| crystal | symmetry | method | computed energy band gap [eV] |
|---|---|---|---|
| Bi₂Ni₈P | No. 71 | PBEsol+DMFT | 0.00 |